First-principles data

ordered Cd0.2Mg0.8S0.6Se0.4 in R3m
functional: r2SCAN+rVV10
me*: 0.25 m₀

ZnCd2BeSe4 in Pmm2
functional: LDA
me*: 0.10 m₀

WSe3 in P4/ncc
functional: GFN1-xTB (tight binding)
remark: doubtful: it relaxed to a cell whose proportions differ from the given one's by over 8%
me*: 0.75 m₀

AlIn3Sc3N7 in Cm, +3% equibiaxial strain in (001)
functional: PBE
me*: 0.17 m₀

GaLiO2 in I41/amd
functional: TPSS
me*: 0.33 m₀

Zn3Ca2O5 in R3m
functional: PBEsol
me*: 0.24 m₀

BiSc2AlO6 in R3, on the lattice of BiFe2AlO6
functional: LDA
me*: 0.88 m₀

Al6PAs3Sb2 in P3m1
functional: optB88-vdW
me*: 0.14 m₀

AlScO3 in R32
functional: LDA
remark: doubtful
me*: 1.81 m₀

NaBr in Fm-3m, keeping the AgBr lattice
functional: LDA
me*: 0.28 m₀

ordered Hf0.25Zr0.5Ti0.25O2 in P-42m, +0.75% equibiaxial strain in (001)
functional: PBE
remark: doubtful
me*: 2.01 m₀

PbGeSi4N8 in Pm
functional: r2SCAN
me*: 0.53 m₀